Simulation summary

- Pd8Fe (#139), spin-polarized, FM: DFT (r2SCAN) unit cell dimension a 8.262 Å, c-axis length 3.884 Å, volumetric mass density 11.37 g cm⁻³, mean NN distance 2.708 Å
- Cd2SrCl6 (#12): DFT (LDA) V/N 26 Å³ per atom